As2TaW [#38] was studied in HSE06 hybrid DFT (remark: doubtful: it includes the strain energy of another functional's geometry), where its excess enthalpy over a mechanical mixture of Cmcm WAs and Cmcm TaAs equals 9.291 meV/atom.